Simulation summary

r2SCAN ΔSCF gives a Ga atom (neighbours O at 1.81, 1.89, 2.01 and 2.15 Å; H at 1.67 Å; nearest metal Zn at 3.11 Å; 1.67 Å from the defect) at an O vacancy holding one H (charge -1; as H on metal; the missing O was bonded to 1 In and 2 Ga; nearest metals Ga at 1.7 Å, Ga at 1.8 Å, In at 2.5 Å, Ga at 3.4 Å and Zn at 3.4 Å) in a-InGaZnO₄ (cooling rate 270 K/ps) (remark: not checked against measurements; a learned potential made the glass; metals trap two of the electrons, and in HSE06 such forms are almost never as stable as charge +1; includes a lasting rearrangement of the glass; without the cell's charged background, about 0.2 eV higher per unit of positive charge) a Ga 2p core-level shift (CLS) from the mean Ga binding energy in the pristine film of 0.11 eV.